According to BEEF-vdW, Cu2MnSbS4 [No. 42] (parallel spins) has a D(E) averaged from about 0.4 eV below to about 0.4 eV above E_F of 0.365 states/eV per atom, a spin polarization around the Fermi energy of 51.76 % and a highest spin magnetic moment among all atomic sites of 3.968 μ_B.
At the EV93 level, CsCl-type MnRh (parallel spins) shows a D(E) averaged from about 0.4 eV below to about 0.4 eV above E_F of 0.747 states/eV per atom, a spin polarization around the Fermi energy of 75.49 % and a highest spin magnetic moment among all atomic sites of 3.490 μ_B. In the lab, MnRh (tetragonal CuAu (L1_0) type, P4/mmm) shows an ordered moment of 2.3 μB (for Mn, 77 K, neutron diffraction).
According to LAK, TaNbC2 [C2/m] has a D(E) averaged from about 0.4 eV below to about 0.4 eV above E_F of 0.322 states/eV per atom.
At the DFT-PBEsol level, GeNiSi [Pnma] (on the lattice of GeRuSi) shows a D(E) averaged from about 0.4 eV below to about 0.4 eV above E_F of 0.423 states/eV per atom.